Task: estimate the ωB97M-V without VV10//ωB97X-D3(BJ) result for gaseous TiCl2Br (name: bromodichlorotitanium).
Answer: dipole moment 0.02 D